Simulation summary

compound & space group & theory & remark & alloy formation enthalpy from the I-42m parent compounds BeCdSn2As4 and BeCdSn2Sb4 [meV/atom] \\
\hline
BeCdSn2Sb2As2 & #42 & revTPSS & doubtful: it includes the strain energy of another functional's geometry & 21.52 \\